{"compound": "AgYSe2(001) surface", "space_group": "P212121, orthorhombic", "system": "film thickness 13.6 Å", "method": "HSE06", "calculated band gap [eV]": 2.17}
{"compound": "V2GaB", "space_group": "R3m", "method": "LDA", "density of electronic states g(E) within roughly 0.4 eV on either side of the Fermi level [states/eV per atom]": 0.511}
{"compound": "Mo3NbTa2", "space_group": "P4/mmm, tetragonal", "method": "HSE06", "density of electronic states g(E) within roughly 0.2 eV on either side of the Fermi level [states/eV per atom]": 0.600}
{"compound": "D019 Co3Mo", "method": "LDA", "density of electronic states g(E) within roughly 0.4 eV on either side of the Fermi level [states/eV per atom]": 1.017, "spin polarization P close to the Fermi level [%]": -1.66, "highest spin moment of any atom [μB]": 0.191}
{"compound": "Zn4Cu4Au", "space_group": "I4/mmm, tetragonal", "system": "substitutional Hg on the Zn site (HgZn), substituted fraction x = 1/12", "method": "r²SCAN", "substitution energy [eV]": 0.87}
{"compound": "NiIr4W5", "space_group": "P4/mmm, tetragonal", "method": "PET-OMat-S (machine-learned potential)", "remark": "without LO-TO splitting", "maximum zone-center phonon frequency (no LO-TO splitting) [cm^-1]": 217}
{"compound": "Sc5Sn2Sb", "space_group": "I4/mcm", "system": "neutral Sc vacancy (11-fold site), 32-atom cell, from the pure elements", "method": "BLYP", "remark": "doubtful: it includes the strain energy of another functional's geometry", "E_f [eV]": 0.91}
{"compound": "ZrSc2N3", "space_group": "Immm, orthorhombic", "method": "PBEsol", "density of electronic states g(E) within roughly 0.2 eV on either side of the Fermi level [states/eV per atom]": 0.185, "G_VRH [GPa]": 176.6, "modulus of elasticity (Hill average) [GPa]": 423.1, "Poisson's ratio (Voigt–Reuss–Hill average)": 0.198, "isotropic aggregate VP [km/s]": 9.274, "aggregate shear-wave velocity VS [km/s]": 5.693}